{"formula": "α-quartz SiO₂", "case": "vacant Si site (Va(Si)), total magnetic moment 1 μB for q = -1 and 0 μB for q = -2, metastable configuration at q = -2", "xc": "DFT-HSE06", "remark": "one charge is never the lowest (negative U); such energies were too low in their lab check", "vertical emission energy for radiative electron capture at charge state -1 [eV]": 2.01, "vertical photoionisation energy for electron release from charge state -2 [eV]": 4.81, "vertical optical emission energy, defect to valence band, charge -2 before capture [eV]": 3.01, "vertical absorption energy for exciting a valence band electron to the defect at charge -1 [eV]": 5.81}
{"formula": "monoclinic HfO₂", "case": "Re dopant on a Hf site (Re(Hf)), spin-polarized, total moment 1 μB at charge state +2 and 2 μB at charge state +1", "xc": "DD-r2SCAN", "remark": "such values missed their lab check", "vertical emission energy for radiative electron capture at charge state +2 [eV]": 3.43, "vertical photoionisation energy for electron release from charge state +1 [eV]": 5.45}